Computed values

Cu3VS3Te (space group R3m, rhombohedral) was studied in PBEsol (remark: doubtful), where its one-third of the trace of the high-frequency dielectric tensor equals 8.889 and its zero-frequency electronic refractive index (directional average) equals 2.981.
ordered NaMgAs0.5Sb0.5 (space group P4mm, tetragonal) was studied in PET-MAD-S 1.6 (machine-learned potential), where its formation energy equals -0.7 eV per atom.
Within PBEsol, V4WFe (space group Cmmm, orthorhombic) is found to have a B0 of 238 GPa.
Within HSE06, V5Ag (space group Cmmm, orthorhombic) is found to have a lowest zone-center optical phonon frequency (negative if imaginary) of 123.0 cm⁻¹.
ε-FeSi (space group P213, cubic) ((001) in-plane biaxial strain of +3%) was studied in PET-MAD-S 1.6 (machine-learned potential), where its energy relative to the unstrained structure equals 22.27 meV/atom and its mean in-plane normal stress in the tension-positive convention equals 10.47 GPa.
NbGa (space group Cmcm, orthorhombic) ((010) in-plane biaxial strain of -1.5%) was studied in HSE06, where its lowest zone-center optical phonon frequency (negative if imaginary) equals 85.43 cm⁻¹.
Y3RuZn2 (space group P4/mmm, tetragonal) was studied in HSE06, where its volume per atom equals 22 A^3/atom.
Within PBEsol, ScRhPtZn (space group F-43m, cubic) is found to have a calculated Eg of 0.0 eV.